First-principles data

formula; symmetry; system; method; result
Sr3MnN3; P63/m; -; optB86b-vdW; "density of states within about 0.4 eV of the Fermi level 0.476 states/eV per atom; spin polarisation near the Fermi level 55.20 %; largest spin moment on one atom 1.073 μB"
ScPd; Pm3̄m; cadmium replacing palladium (Cd(Pd)), 1/16 substitution; r2SCAN+SOC; density of states within about 0.4 eV of the Fermi level 0.651 states/eV per atom
Ti₇C₂N₅; C2/m; phosphorus replacing nitrogen (P(N)) (site 2 of 3), P doping level: 10%; r²SCAN; density of states within about 0.4 eV of the Fermi level 0.377 states/eV per atom
MoVS₃Se; -; 2D sheet; r²SCAN; density of states within about 0.4 eV of the Fermi level 0.531 states/eV per atom
AlB2-type molybdenum diboride; -; nitrogen replacing boron (N(B)), N doping level: 12.5%; r²SCAN; density of states within about 0.4 eV of the Fermi level 0.320 states/eV per atom
Ti₃Al₇; P1̄; neutral aluminum vacancy (V(Al)) (site 1 of 4), 30-atom supercell; r²SCAN; density of states within about 0.4 eV of the Fermi level 0.447 states/eV per atom
Zr5InPb3; P63/mcm; Ga substituting for In, 1 in 4; r2SCAN+rVV10; density of states within about 0.4 eV of the Fermi level 0.623 states/eV per atom
cubic Laves phase EuIr₂; -; -; r²SCAN; "density of states within about 0.4 eV of the Fermi level 2.261 states/eV per atom; spin polarisation near the Fermi level 78.20 %; largest spin moment on one atom 6.395 μB"